Computed values

fluorinated monoclinic HfO2(001), with 7.6 bridging F per nm², surface Hf atom (bonded to 4 O and 2 F, and to F of the adsorbate; 1.0 Å below the adsorbate-free surface's top heavy atom) beside intact adsorbed BF3, coverage 0.95 per nm² / PBEsol ΔSCF on r2SCAN+rVV10 geometries (remark: its lab check passed, but had no case like this; one of several forms of this termination; the surface is metastable, as it has a lower form; its calibration, in a metal, may not carry over; less sure for a transition metal in a compound) / Hf 4f7/2 BE (vs. E_vac of the adsorbate-free surface, one-point calibration to experiment) 22.44 eV
amorphous SiO2 bearing 1.4 free OH groups per nm², reaction Si(dmae)2* + Hdmae(g) → Si(dmae)3* + H* (on O) (dmae = 2-dimethylaminoethoxide) at a top Si atom (originally bonded to 4 O), 1.45 nm^2 surface supercell / rev-vdW-DF2//r2SCAN+rVV10 (remark: not checked against measurements; a state is an ion pair, not a neutral adsorbed molecule; a state may be metastable; another Si also takes a fifth neighbour, which the equation doesn't show; crowded by its periodic images; one patch of a glass that a learned potential made; the site is in a strained three-membered ring; the surface is metastable, as it has a lower form) / reaction energy of ligand uptake -0.99 eV